Simulation summary

| Formula | Space group | Case | Theory | Result | measured |
|---|---|---|---|---|---|
| Ta2CuGa3 | P63/mmc | (21-30) surface | PBEsol | work function 4.37 eV | - |
| trigonal AlSiCN | P3m1 | (112̄0)-oriented surface | r2SCAN+rVV10 | semilocal electron affinity 1.98 eV; semilocal ionisation energy 5.81 eV | - |
| Fe8N | Fm-3m | - | r2SCAN | magnetic moment 2.38 μB/atom | Fe8N (α″, I4/mmm): saturation moment per atom = 2.49 μB (at unit-cell volume 205.8 A3) |
| Dy2ThGa4 | Immm | (001) surface | r2SCAN | work function 2.74 eV | - |
| orthorhombic Zr₂SrN₃ | Pnma | (1 0 1)-oriented surface | r2SCAN | surface energy 0.70 J/m2 | - |
| Sc5Ge4 | Pnma | (010) surface | r2SCAN+rVV10 | surface energy 1.39 J/m2 | - |
| rhombohedral LaOF | R3̄m | - | r2SCAN | electronic permittivity by r2SCAN 3.42 | - |
| triclinic Ir₇PtN₁₆ | P1 | - | r2SCAN | density 13.23 g/cm³; energy above competing phases 363 meV/atom; cohesive energy 5.15 eV/atom; states at Fermi level 0.14 per eV per atom | - |